magnesium cadmium sulfide (MgCd2S3) (P3m1, No. 156) by LDA => hole mass (harmonic mean over directions) 0.373 m_e